MACE-MPA-0 (machine-learned potential) predicts that ruthenia (space group P42/mnm, tetragonal) has a ΔE_f of -1.2 eV atom⁻¹. In experiments on it, the formation enthalpy is -72 kcal/mol (298 K). r2SCAN gives TaMnRuGa (space group F-43m) (remark: doubtful: it includes the strain energy of another functional's geometry) a ΔE_f of -0.3 eV atom⁻¹.